{"formula": "As8Se3", "sg": "R-3m", "xc": "r2SCAN+D4", "compression modulus [GPa]": 38}